Calculated properties

formula & space group & theory & calculated VBM–CBM gap [eV] \\
\hline
monoclinic CsAsSe$_{3}$ & P2$_{1}$ & G0W0 with spin-orbit coupling & 2.42 \\